Calculated properties

## Y₄Sc (I4/m)
GGA-PBEsol results
formation energy: 0.04 eV per atom

## Sn₂PbSi₅ (P-42m)
TPSS results
formation energy: 0.27 eV per atom

## HfTa₃Nb₄ (P4/mmm)
LDA results
remark: doubtful: it includes the strain energy of another functional's geometry
formation energy: 0.03 eV per atom

## ZrAg₅O₃ (P31m)
HSE results
formation energy: -0.79 eV per atom